At the LDA level, monoclinic GeN₂OSi (Cc) shows an average electron effective mass of 0.44 mₑ.
According to LDA, trigonal C₂Mo₃N₂Ti (P3̄m1) has a lattice parameter a of 2.851 Å, a lattice parameter c of 11.08 Å, a ρ of 8.252 g cm⁻³, a mean nearest-neighbour distance of 2.142 Å and a smallest interatomic separation of 2.134 Å.
At the SevenNet-0 (machine-learned potential) level, a Ga dopant on a Si site (Ga_Si) in orthorhombic C₃PbSi₂ (Imm2) (1 out of 10) shows a substitution energy of 1.85 eV.
According to PBEsol, tetragonal InN₂Y(110) (P4/mmm) (film thickness 4.8 Å) has a mean nearest-neighbour distance of 2.268 Å, a slab thickness d between the centres of the outermost atoms of 2.443 Å and a smallest interatomic separation of 2.249 Å.
At the r2SCAN level, In2Al5AsSb3P3 (Cm) shows an alloy formation enthalpy from the P1 parent compounds In₂Al₅AsSb₆ and In₂Al₅AsP₆ of 37.41 meV/atom.
According to PBEsol, hexagonal Ni₂SSe(112̄0) (P6̄m2) (film thickness 7.1 Å) has a calculated band gap of 0.00 eV.
According to PBEsol, a neutral W vacancy (next to 10 Si) in W2GeSi3 (Cmmm) (24-atom cell) has a DOS within ~0.4 eV of E_F of 0.234 states/eV per atom.
According to PBEsol, the (11-20) surface of Si2GeSn (P3m1) (8.1 Å film, hydrogen-capped) has an ionization potential of 4.66 eV.
According to PET-MAD-S 1.6 (machine-learned potential), monoclinic Hf₂Se₄Te₂Zr (C2/m) (remark: doubtful: it includes the strain energy of another functional's geometry) has a formation enthalpy of -1.35 eV atom⁻¹.
According to PBE, orthorhombic NbW₂(010) (Cmmm) (film thickness 6.8 Å) has a vacuum work function of 4.72 eV.
At the MACE-MPA-0 (machine-learned potential) level, a Mo dopant on a Si site (Mo_Si) (site 2 of 5) in trigonal CSi (P3m1) (1 out of 20) shows a substitution energy of 3.30 eV.
At the SCAN level, monoclinic Al₄C₄TiV₇ (Pm) (remark: doubtful: it includes the strain energy of another functional's geometry) shows a formation enthalpy of -0.63 eV atom⁻¹.
At the PBE level, tetragonal GaSb(100) (I4̄m2) (film thickness 11.1 Å) shows a mean nearest-neighbour distance of 2.892 Å, a slab thickness d between the centres of the outermost atoms of 9.169 Å and a smallest interatomic separation of 2.886 Å.
At the PBE level, a Hf dopant on a Zr site (Hf_Zr) in tetragonal NZr (I4/mmm) (doped at 1 in 16, biaxially strained by +3% in the (001) plane) shows a DOS within ~0.4 eV of E_F of 0.343 states/eV per atom.
According to PBE+D3(BJ), Sb4SeSTe4 (Pm) has a calculated band gap of 0.00 eV.
According to LDA, a neutral Si-on-Ru antisite in FeSi-type RuSi (P213) (32-atom cell, Si-rich) has an energy of formation of 0.63 eV.
According to HSEsol, SrPb2MgNb2O9 (P-3m1) has a calculated band gap of 4.12 eV.
According to PET-OMat-S (machine-learned potential), the (11-20) surface of ferroelectric LiNbO3 (R3c) (10.3 Å film) has a γ_surf of 0.91 J m⁻².
According to PBEsol, Si5Ge3 (P-43m) has an empirically estimated Vickers hardness of 8.831 GPa, a polycrystalline longitudinal sound velocity of 6.762 km/s, a transverse wave speed c_T in a polycrystalline solid of 4.058 km/s and a Θ_D (elastic) of 484.9 K.
At the optB88-vdW level, rhombohedral Al₅In₂(112̄0) (R3̄m) (film thickness 7.7 Å) shows a vacuum work function of 3.81 eV.
At the PBE level, RuZrTiN3 (P3m1) shows a DOS within ~0.4 eV of E_F of 0.381 states/eV per atom.
At the PBEsol level, tetragonal Al₂KNaTe₄ (I422) shows a static k value of 15.6.
According to LDA (VWN), the (110) surface of KH (Fm-3m) (11.9 Å film) has a calculated lowest direct band-gap energy E_dir of 2.802 eV.
At the PBE+D3(BJ) level, a neutral Te vacancy (V_Te) (site 3 of 3) in orthorhombic Sb₂Te₃ (Pnma) (40-atom supercell, Te-rich conditions) shows an energy of formation of 1.43 eV.